Computed values

Crystal; Symmetry; System; Method; Remark; Result
the gas-phase protolysis IrClF5 + HCl → IrCl2F4 + HF; -; -; PBE0-D3(BJ)//ωB97X-D3(BJ); "the same calculation in ωB97M-V missed its lab check on transition metals' reaction enthalpies; strong spin-orbit coupling is left out"; enthalpy change of the reaction at 298 K -39.2 kJ/mol
unfunctionalized TiC(100); -; ordered monolayer of the amine C8H19N (R-NH2 → RNH2*, R = octyl), grafting density 4.29 molecules/nm², 2 per simulation cell; optB88-vdW on rev-vdW-DF2 geometries; "this kind of calculation missed its lab check; such changes were mostly too negative; noisy by about 0.05 eV"; ΔWF upon coating -2.14 eV
MgZnO2 (Pmc2₁) with 6.25% Ga substitution for Mg (1.3×10²¹ cm⁻³); -; ordered alloy phase, periodic dopants in the neutral charge state, undoped r2SCAN lattice vectors, spin-orbit effects omitted; HSE06 on r2SCAN geometries; not checked against measurements; EF relative to the CB edge (undoped host, equal number of excess electrons, jellium countercharge) 1.144 eV
Co at the coincidence interface of Ir(111) with Ti(0001); -; one solute atom per 1.02 nm², matched at 16:13 surface cells, rotated by 13.9°, Ti strained by 2.7% and 2.7%; RPBE; "the same calculation in r2SCAN missed its lab check; an idealized interface, with no sites tried inside the Ti; the interface's composition is only metastable; a lower structure may exist; the conductor would break within itself first"; effect of solute on work of separation, per solute atom, Rice-Wang (positive = cohesion-enhancing, negative = embrittling), Ti-side fracture surface carrying the solute -0.05 eV
polar orthorhombic (Pca21) ZrO2 with Lu on 6.25% of the cation sites and compensating vacancies on 1.56% of the O sites; -; in-plane cell vectors of the polar phase's (001) plane scaled by -2% biaxial strain, own orientation of lowest energy, one special quasi-random Zr30Lu2O63 cell; r2SCAN+rVV10; -; "effective CN of Lu 6.3; mean bond length around Lu 2.217 Å; effective CN of Zr 6.6; mean bond length around Zr 2.141 Å; effective CN of O 3.4; mean bond length around O 2.143 Å"
non-crystalline Ga-Zn oxide of metal composition Ga:Zn = 1:5; -; "O atom (neighbours Ga at 1.91 Å (which has 3 O), Zn at 1.92 Å (3 O), Zn at 2.04 Å (4 O), Zn at 2.33 Å (5 O); 3.12 Å from the defect) at an O vacancy holding one H (charge 0; as H on metal; the missing O was bonded to 1 Ga and 2 Zn; nearest metals Ga at 1.8 Å, Zn at 1.9 Å, Zn at 1.9 Å, Zn at 3.2 Å and Zn at 3.3 Å)"; LAK on r2SCAN geometries; "not checked against measurements; a learned potential made the glass; it may ionize in a larger cell; this form is never the stable one in HSE06"; "¹⁷O isotropic hyperfine coupling constant -92.0 MHz; ¹⁷O hyperfine principal value (smallest in magnitude) -80.0 MHz; intermediate-magnitude principal component of the oxygen-17 hyperfine interaction -80.0 MHz; largest-magnitude ¹⁷O A-tensor principal component -115 MHz"
clean Y2O3(111) slab with the bixbyite structure; -; reaction Y(SCH3)2* + CH3SH(g) → Y(SCH3)3* + H* (on O) at a top Y atom (originally bonded to 5 O), A = 1.94 nm² per surface cell; HSE06-D3(BJ)//r2SCAN+rVV10; "not checked against measurements; a state may be metastable"; reaction energy for uptake of the ligand -1.83 eV
Al-site Ga near the a-Al2O3/a-InGa3Zn2O8 interface; -; 2.0 Å from interface 2 in a-Al2O3, coordinated by 4 O; DFT-HSE06; "one site in one model; shallow levels aren't counted"; "preferred charge state for a Fermi level at the valence band top of amorphous InGa3Zn2O8 1 e; equilibrium charge state at EF = EC in a-InGa3Zn2O8 0.00 e"
dehydrogenation of the ethyl ligand, Ru(C2H5)Cp(CO)2* → Ru(C2H4)Cp(CO)2* + H*, on Ru(0001) bearing 7.5 NH per nm²; -; lateral cell area: 1.59 nm²; harmonic transition-state theory on optB88-vdW//rev-vdW-DF2; "the same calculation in rev-vdW-DF2 missed its lab check on clean surfaces' barriers; the layer has a lower arrangement that the search missed; may be too fast, as any rise to the separated fragments isn't counted"; "log10 k_fwd (s⁻¹) at 200 °C 0.3; log10 k_fwd (s⁻¹) at 300 °C 2.4; log10 k_fwd (s⁻¹) at 400 °C 3.8"
hexagonal GaN (P63mc) with Al substituting for 6.25% of the Ga atoms (2.7×10²¹ cm⁻³); -; periodically repeated neutral dopants, lattice constants fixed at the undoped r2SCAN values, no SOC; DFT-r2SCAN; the same calculation in HSE06 missed its lab check; calculated change in the gap between the host-like VBM and CBM on doping 0.098 eV
polar orthorhombic (Pca21) Hf0.25Zr0.75O2 with Gd on 6.25% of the cation sites and compensating vacancies on 1.56% of the O sites; -; stress-free, one quasi-random Zr23Hf7Gd2O63 cell, uniform polarization reversal through the tetragonal structure; HSE06 on r2SCAN+rVV10 geometries; not checked against measurements; polarisation switching barrier 37.9 meV per formula unit
HfSi(210) surface step from Hf(CH3)2* + H* to Hf(CH3)* + CH4* (reaction on the Si-terminated slab, bulk cell b < c < a); -; -; rev-vdW-DF2; "this method missed its lab check; the saddle is only one stage's, and another may be higher; a lower minimum lies just before the saddle; DFT didn't follow the whole path"; activation barrier with respect to the separately adsorbed reactants 0.97 eV
monoclinic Ga2O3; -; titanium dopant on a gallium site paired with interstitial hydrogen (Ti(Ga)–H(i)), at the Ga site with 6 O neighbors (average distance 2.00 Å), spin moment 0 μB in the +2 charge state and 1 μB in the +1 charge state, with the +1 charge state in a metastable structure; DD-r2SCAN; "the pair isn't bound at some charges; such barriers missed their lab check, and real ones can be far lower"; "classical activation energy for electron capture at charge +2, from the CC diagram 0.12 eV; Marcus-theory energy barrier to electron capture, initial charge +2 0.12 eV"
ordered Hf0.5Zr0.5O2; Pc; carbon dopant on an oxygen site paired with a lanthanum dopant on a zirconium site (CO–LaZr), ordered alloy, lowest-energy configuration for each charge state; DFT-HSE06; "its two charges lie on unlike sites or axes; not checked against measurements"; "E(+/0) - E_VBM 3.19 eV; pressure coefficient of the energy separation from the VBM up to the (+1/0) level -8 meV/GPa; pressure coefficient of the (+1/0) transition level relative to the conduction band, as depth below the CBM 19 meV/GPa"
amorphous indium gallium zinc oxide with an atomic ratio of In:Ga:Zn = 1:2:1; -; "O atom (neighbours Ga at 1.93 Å (which has 4 O), Ga at 1.93 Å (4 O), Zn at 1.99 Å (4 O), Zn at 2.20 Å (4 O); 2.36 Å from the defect) at an O vacancy (charge +2; the missing O was bonded to 1 In, 2 Ga and 1 Zn; nearest metals In at 2.2 Å, Ga at 2.3 Å, Ga at 2.3 Å, Zn at 2.4 Å and Ga at 3.2 Å), broadened by 1 eV, energy scale aligned to the experimental peak of ZnO"; LAK with a full core hole on r2SCAN geometries; "not checked against measurements; a learned potential made the glass; includes a lasting rearrangement of the glass"; "peak absorption cross section at the oxygen K edge (1st peak out of 2) 1.66 Mb; σ_peak (O K-edge, 2nd of 2 peaks) 0.37 Mb"
Ti(NMe2)4 adsorbed on fluorinated rutile TiO2(110), with 5.2 terminal F and 5.2 bridging F per nm²; -; coverage 0.87 per nm², intact; r2SCAN+rVV10; "the gap nearly closes, so it's sensitive to the cell and method; the surface is metastable, as it has a lower form; at best metastable, as a reacted form is lower in r2SCAN+rVV10"; "shortest bond from adsorbate Ti to surface F 2.12 Å; largest adsorption-induced change in Ti-N bond length 0.141 Å"
SiO2/4H-SiC(1-100); -; "O atom (bonded to 1 H at 1.00 Å and 1 Si at 1.61 Å with an angle of 112°; bonded to the added H; 2.0 Å into the amorphous SiO2 from the interface) at interstitial H (charge -1; 1.2 Å into the amorphous SiO2 from the interface) in a stack"; HSE06 ΔSCF; "atoms' shifts narrowly missed their lab check; one small model of the interface; its carriers may lie in a trap of the stack's own; the H stays a proton, with its electrons on the stack's own atoms"; defect-induced shift in the O 1s binding energy of the same atom -1.67 eV
clean Co(0001) surface; -; "surface Co atom (bonded to H and 9 Co, and to Si of the adsorbate; 0.1 Å above the adsorbate-free surface's top heavy atom; one of 3 alike) beside the adsorbed product of the step SiH2* → SiH* + H* (earlier: SiH4 dissociates at its bond to H, then the fragment gives H to the face), surface coverage 1.19 nm⁻²"; PBEsol ΔSCF on r2SCAN+rVV10 geometries; "its lab check passed, but had no case like this; the product may have lower forms; about the mean of a spin-split line"; Co 2p3/2 chemical shift referenced to the substrate's own Co 2p3/2 line -0.07 eV
bond-breaking step CH2CCHCHCHCHCC* → CCHCHCHCHCC* + CH2* on the Al/Cu-terminated (101) slab of θ-CuAl2; -; -; rev-vdW-DF2; not checked against measurements; surface reaction energy ΔE, each adsorbate in its own cell 0.67 eV
non-crystalline In-Ga oxide of metal composition In:Ga = 2:1; -; "H atom (neighbours In at 1.91 Å (which has 6 O), In at 2.14 Å (5 O), In at 2.40 Å (5 O); nearest O at 2.41 and 2.45 Å) at an O vacancy holding one H (charge +1; as H on metal; the missing O was bonded to 4 In; nearest metals In at 2.0 Å, In at 2.3 Å, In at 2.4 Å, In at 2.5 Å and In at 3.3 Å)"; HSE06 on r2SCAN geometries; "such values missed their lab check, which had only other elements; a learned potential made the glass; includes a lasting rearrangement of the glass"; "²H C_Q 0.032 MHz; quadrupolar asymmetry 0.83"
non-crystalline Ga-Zn oxide of metal composition Ga:Zn = 1:1; -; O atom (bonded to 3 Ga at 1.84 to 1.89 Å), quenched sample no. 6, free of defects; DFT-r2SCAN; "such values missed their lab check; a learned potential made the glass"; "¹⁷O quadrupolar coupling constant C_Q 5.91 MHz; quadrupolar asymmetry 0.40"
amorphous indium gallium zinc oxide with an atomic ratio of In:Ga:Zn = 1:1:2; -; "O atom (bonded to 3 In and 1 Ga; 3.69 Å from the defect) at interstitial H (charge -1; as H on metal; nearest metals Ga at 1.7 Å, Zn at 2.2 Å, In at 2.2 Å, Zn at 2.8 Å and In at 3.1 Å)"; LAK on r2SCAN geometries; "such values missed their lab check; a learned potential made the glass; usually not the lowest form at this charge"; ¹⁷O quadrupolar coupling constant C_Q 1.53 MHz
the gas-phase protolysis NiCl2 + CH3C(O)OH → Ni(CH3C(O)O)Cl + HCl; -; -; PW6B95-D3(BJ)//ωB97X-D3(BJ); the same calculation in ωB97M-V missed its lab check on transition metals' reaction enthalpies; enthalpy change of the reaction at 298 K -3.8 kJ/mol
reactant adduct in the vapor-phase ligand-exchange step WH2Cl3 + SiH4 → WH3Cl2 + SiH3Cl; -; doublet state; PW6B95-D3(BJ)//ωB97X-D3(BJ); "not checked against measurements; a structure keeps a stray imaginary mode; strong spin-orbit coupling is left out"; enthalpy at 298 K with respect to the infinitely separated reactants -17.8 kJ/mol